Computed values

* BaAgAsTe₃ (space group P2₁/m): PET-OMAD-S (machine-learned potential) lowest optical phonon at the zone centre (negative if imaginary) 31.76 cm⁻¹
* CaFeNiAs<sub>2</sub>(100) (space group I-4m2), 6.0-Å-thick slab: HSE06 (remark: not the ground state; doubtful: it includes the strain energy of another functional's geometry) surface energy 1.01 J/m²
* Sr<sub>2</sub>Ag<sub>2</sub>Ga (space group C2/c): r2SCAN+SOC density of states within about 0.2 eV of the Fermi level 0.580 states/eV per atom
* Ta8Nb5 (space group P-1): MACE-MPA-0 (machine-learned potential) shear modulus (Hill average) 27.22 GPa, Young's modulus (Hill average) 77.81 GPa, Poisson's ratio (Hill average) 0.429, longitudinal speed of sound in a polycrystal 4.056 km/s, transverse speed of sound in a polycrystal 1.428 km/s, elastic Debye temperature 183.4 K
* Cu<sub>4</sub>Zn<sub>2</sub>Sn<sub>2</sub>SeS<sub>7</sub> (space group Cm), mid pair: PBEsol (remark: doubtful: the reference from which the result counts may be unsound) interaction energy of the pair (negative for attraction) -0.006 eV
* FeCoPt<sub>2</sub>O<sub>6</sub> (space group Cmmm): SevenNet-l3i5 (machine-learned potential) shear modulus (Hill average) 54.47 GPa, Young's modulus (Hill average) 149.7 GPa, highest zone-centre vibration of the computed cell 658.8 cm⁻¹, energy of mixing from CoPtO3 and FePtO3 in the Cmmm structure -28.67 meV/atom, Poisson's ratio (Hill average) 0.374, longitudinal speed of sound in a polycrystal 5.455 km/s
* YMn₂GeSi (space group #107), (1 0 0) surface plane, 5.8 Å thin film: HSE06 density of states within about 0.2 eV of the Fermi level 0.396 states/eV per atom, spin polarisation near the Fermi level -0.93 %, largest spin moment on one atom 3.687 μB
* RhMn3Te8 (space group R-3m), sheet, 1 layer: rVV10 work function 4.85 eV
* Ti<sub>3</sub>Ru(010) (space group Cmcm), 17.7-Å-thick slab: HSE12s calculated band gap 0.00 eV
* VMo<sub>3</sub>(110) (space group Fm-3m), 8.7-Å-thick slab: PBEsol surface energy 3.13 J/m²
* CdZn<sub>2</sub>STe<sub>2</sub>(11-20) (space group P3m1), 8.5-Å-thick slab: PBEsol surface energy 0.34 J/m²
* Pb<sub>7</sub>SnSe<sub>8</sub> (space group P-1), neutral missing selenium atom (site 2 of 4), pure-element reservoirs, 32-atom supercell: r2SCAN+SOC (remark: doubtful: it includes the strain energy of another functional's geometry) formation energy 2.05 eV
* V<sub>8</sub>Ga<sub>4</sub>BC<sub>3</sub> (space group R3m): WC (remark: doubtful: it includes the strain energy of another functional's geometry) energy of mixing from V2GaC and V2GaB in the R3m structure -6.195 meV/atom
* CaMg<sub>3</sub>Nb<sub>2</sub>N<sub>6</sub> (space group P1): TPSS calculated band gap 1.35 eV
* MgIrAgIn (space group F-43m): OFR2 density of states within about 0.4 eV of the Fermi level 0.385 states/eV per atom
* Ge<sub>3</sub>Si (space group Pmmn), neutral missing silicon atom, in the silicon-rich limit, using a cell of 32 atoms: r2SCAN formation energy 3.13 eV